DFT results

Formula, Symmetry, Functional, Remark, Magnetization M [μ_B/atom]
Zr6ON2, P-31m, r²SCAN, -, 0.0
orthorhombic YbS2, "Fddd, orthorhombic", r2SCAN+D4, the magnetic order is undecided, 0.2
weberite-type CrMgNa2F7, -, r²SCAN, the magnetic order is undecided, 0.3
monoclinic RuY5, "C2/m, monoclinic", r²SCAN, -, 0.0